DFT results

| Compound | Functional | Remark | Result |
|---|---|---|---|
| thallium in copper at −1.5 GPa and 230 °C | PBEsol | positive pressure is hydrostatic tension | solute–vacancy pair binding energy (E_bind) 0.418 eV; relaxation volume per solute atom 11.5 Å^3 |
| thallium in silver at +0.9 GPa and 370 °C | PBEsol | positive pressure is hydrostatic tension | solute–vacancy pair binding energy (E_bind) 0.174 eV; attempt frequency 1.45 THz |
| bismuth in silver at −1.5 GPa and 410 °C | VASP (PBE) | positive pressure is hydrostatic tension | solute–vacancy pair binding energy (E_bind) 0.321 eV; attempt frequency 1.73 THz; log₁₀ D_solute (cm²/s) -11.74 |
| Pb dissolved in Ag at 375 °C | PBEsol | - | solute–vacancy pair binding energy (E_bind) 0.256 eV; attempt frequency 1.63 THz |
| Pb in Al at 265 °C | Our DFT code (LDA) | - | solute–vacancy pair binding energy (E_bind) 0.407 eV; attempt frequency 1.48 THz; log₁₀ D_solute (cm²/s) -9.873 |
| silicon in aluminum at −1.5 GPa and 250 °C | PBEsol | positive pressure is hydrostatic tension | solute–vacancy pair binding energy (E_bind) 0.0627 eV; relaxation volume per solute atom -2.75 Å^3; attempt frequency 2.34 THz |
| tin in silver at −0.8 GPa and 220 °C | PBEsol | positive pressure is hydrostatic tension | solute–vacancy pair binding energy (E_bind) 0.185 eV; solute–vacancy exchange barrier 0.502 eV; relaxation volume per solute atom 4.71 Å^3 |
| lead in iridium at −0.3 GPa and 745 °C | VASP (PBE) | positive pressure is hydrostatic tension | solute–vacancy pair binding energy (E_bind) 0.645 eV; relaxation volume per solute atom 7.63 Å^3; attempt frequency 1.92 THz; log₁₀ D_solute (cm²/s) -17.27 |
| gold in aluminum at +0.4 GPa and 245 °C | PBEsol | positive pressure is hydrostatic tension | solute–vacancy pair binding energy (E_bind) 0.136 eV; solute–vacancy exchange barrier 0.511 eV; attempt frequency 0.815 THz |
| tin in copper at −1.5 GPa and 330 °C | Our DFT code (LDA) | positive pressure is hydrostatic tension | solute–vacancy pair binding energy (E_bind) 0.465 eV; relaxation volume per solute atom 10.2 Å^3; activation energy of diffusion of the solute 1.86 eV; log₁₀ D_solute (cm²/s) -17.58 |
| gallium in silver at −1.2 GPa and 415 °C | VASP (PBE) | positive pressure is hydrostatic tension | solute–vacancy pair binding energy (E_bind) 0.0802 eV; relaxation volume per solute atom -2.29 Å^3; activation energy of diffusion of the solute 1.40 eV; log₁₀ D_solute (cm²/s) -12.34 |
| Sb in Cu at 350 °C and −1.5 GPa | PBEsol | positive pressure is hydrostatic tension | solute–vacancy pair binding energy (E_bind) 0.483 eV; solute–vacancy exchange barrier 0.459 eV |
| Nb in Cu at 560 °C and −0.8 GPa | PBEsol | positive pressure is hydrostatic tension | solute–vacancy pair binding energy (E_bind) 0.0912 eV; relaxation volume per solute atom 7.94 Å^3; attempt frequency 4.64 THz |
| Sb in Ag at 620 °C and −1.5 GPa | VASP (PBE) | positive pressure is hydrostatic tension | solute–vacancy pair binding energy (E_bind) 0.289 eV; solute–vacancy exchange barrier 0.476 eV; attempt frequency 1.93 THz; log₁₀ D_solute (cm²/s) -9.676 |
| scandium in copper at −0.8 GPa and 500 °C | Our DFT code (LDA) | positive pressure is hydrostatic tension | solute–vacancy pair binding energy (E_bind) 0.311 eV; relaxation volume per solute atom 8.56 Å^3; attempt frequency 5.98 THz; log₁₀ D_solute (cm²/s) -14.35 |
| Hf in Rh at 740 °C | PBEsol | - | solute–vacancy pair binding energy (E_bind) 0.128 eV; solute–vacancy exchange barrier 1.03 eV; relaxation volume per solute atom 5.49 Å^3 |